Zn₇AuPt₂ [#156] by DFT-r2SCAN → interband contribution to ε2 at 0.5 eV 127, interband contribution to ε2 at 0.75 eV 82, interband contribution to ε2 at 1 eV 41, interband contribution to ε2 at 1.25 eV 30, interband contribution to ε2 at 1.5 eV 20, interband contribution to ε2 at 2 eV 8.1
AuRh₂Si [#123] by DFT-r2SCAN → worst-axis resistivity scaling figure of merit ρ0 × λ 17.6 ×10⁻¹⁶ Ω m²
Cs₂Ga₂O₇B₂ [#14] by DFT-r2SCAN → mean Cs Bader volume 35.1 Å³, mean Ga Bader volume 8.8 Å³, mean B Bader volume 1.6 Å³, mean O Bader volume 17.0 Å³
ZnRh₅ [#65] by DFT-r2SCAN → Rh 4d projected DOS at the Fermi level (states/eV per Rh atom) 1.37, Zn 3d projected DOS at the Fermi level (states/eV per Zn atom) 0.036
Ca2Au2Sb [Immm] by r2SCAN+rVV10 → avg. Bader charge (Ca) 1.41 e, avg. Bader charge (Au) -1.09 e, avg. Bader charge (Sb) -0.65 e
MoNb₂ [#139] by DFT-r2SCAN → interband contribution to ε2 at 3 eV 20, interband contribution to ε2 at 5 eV 20
K₂AlI₆O₁₈ [#148] by DFT-r2SCAN → μ_0M_s 0.024 T, P(EF) -23 %
ZnCu₃Sr₂Ge₄ [#115] by DFT-r2SCAN → Sr-site Vzz 2.76 ×10²¹ V/m², asymmetry parameter η of the Sr EFG tensor 0.36, magnitude of the Sr quadrupole coupling constant 20.4 MHz, max. NQR freq. (Sr) 3.36 MHz, Zn-site Vzz -1.39 ×10²¹ V/m², asymmetry parameter η of the Zn EFG tensor 0.00
LaYCo2Si4 [Amm2] by DFT-r2SCAN → worst-axis resistivity scaling figure of merit ρ0 × λ 45.0 ×10⁻¹⁶ Ω m²
AgRuLa₄ [#15] by DFT-r2SCAN → La 5d projected DOS at the Fermi level (states/eV per La atom) 1.15, La 4f projected DOS at the Fermi level (states/eV per La atom) 0.094, Ru 4d projected DOS at the Fermi level (states/eV per Ru atom) 0.21, Ag 4d projected DOS at the Fermi level (states/eV per Ag atom) 0.060
Ag3Zn [Pmmn] by DFT-r2SCAN → average interband ε₂ between 800 and 2500 nm 22
InNb₄C₂Sb [#187] by DFT-r2SCAN → CIE L* 77, color coordinate a* 2, b* value -1, chroma C* 2